Formula, Space group, System, Functional, Remark, Result
TiZn, P4/nmm, fixed TiAg cell, r²SCAN, -, nearest-neighbor distance averaged over all atoms 2.840 Å; avg. NN distance at the Zn site (12 neighbors) 2.866 Å
Pd₃In, Immm, -, HSE06, -, average DOS within approximately ±0.4 eV of the Fermi level 0.282 states/eV per atom
InAl₃P₃As, Pmm2, under an applied pressure of 3 GPa, HSE06, -, calculated lowest direct band-gap energy E_dir 2.245 eV
Ag₂ZnSiS₄, Pc, -, r²SCAN, -, average volume per atom 20.8 Å³/atom
BeZnPb₂SbPAs₂, P1, -, PBEsol, -, bulk modulus K 56 GPa
Sn2S3Se, P3m1, -, r2SCAN+D3(BJ), doubtful: it relaxed to a cell whose proportions differ from the given one's by over 8%, average volume per atom 23.4 Å³/atom
MoIr₂Zn, P4/mmm, -, r²SCAN, -, heat of formation -0.32 eV atom⁻¹
CsAgCdTe₂, I4̄m2, -, BLYP, -, harmonic mean of the directional hole effective masses 0.424 m0
Pb₅S₃Se₂, R3̄m, -3% uniaxial deformation along [0001], LDA, -, average volume per atom 25.9 Å³/atom
ScInN₂, P4/nmm, under biaxial strain of -0.75% in the (001) plane, r²SCAN, -, average volume per atom 12.0 Å³/atom
BeO, P42/mnm, +3% biaxial strain in the (110) plane, r²SCAN, -, strain energy per atom 19.09 meV atom⁻¹; ⟨σ∥⟩ (tension positive) 13.75 GPa
NbCr₂Si, Ama2, fixed Ta₂NbSi cell, PBEsol, doubtful, magnetic moment per atom 0.09 μB/atom
MgPdF₆, Fm3̄m, -, evGW0@PBEsol, -, calculated lowest direct band-gap energy E_dir 5.982 eV
Mg4SSe3, Pm-3m, -, HSE06, -, calculated band gap Eg 2.80 eV
Pt₃Ni₂Au, P4/mmm, under an applied pressure of 2.5 GPa, SevenNet-0 (machine-learned potential), without LO-TO splitting, maximum zone-center phonon frequency (no LO-TO splitting) 225 cm-1
Tl2SrPbBr6, R3, -, SevenNet-l3i5 (machine-learned potential), -, bulk modulus K 18 GPa